First-principles data

crystal & space group & case & measured & functional & result \\
\hline
orthorhombic Cr2MnO8 & Pnnm & element: Li & - & r2SCAN+U & mean binding energy of lithium in the interstices 4.36 eV/atom; average open-circuit voltage (OCV) for Li insertion 4.36 V; volumetric strain ΔV/V_0 due to filling with Li -3.6 %; moles of Li atoms taken up per mole of host formula units 1; ΔE vs. competing phases (Li-filled host) 14 meV/atom \\
rhombohedral BiBa2SbO6 & - & - & - & HSE & total magnetic moment per atom 0.00 Bohr magnetons per atom \\
cubic Cr3CaCs4I12 & Im-3 & - & - & r²SCAN & CBM spin splitting 2.24 eV \\
orthorhombic PtBaAs2 & Cmcm & - & - & r2SCAN+rVV10 & bulk modulus B 62 GPa \\
orthorhombic aluminum arsenide & Pbam & - & AlAs (zincblende, F-43m): formation enthalpy -116.3 kJ/mol (300 K) & r2SCAN+rVV10 & formation energy -0.56 eV/atom \\
Ca2EuWO6 & R3 & - & - & r²SCAN & maximum local moment m_max 6.59 μ_B; saturation magnetization 0.61 T; magnetic energy difference ΔE = E_other − E_FM (lowest-energy other order) 3 meV per magnetic atom \\
tetragonal IrZr3 & I-42m & - & - & r²SCAN & total magnetic moment per atom 0.06 Bohr magnetons per atom \\
tetragonal VLiAs & P4/nmm & - & - & r²SCAN & formation energy -0.69 eV/atom \\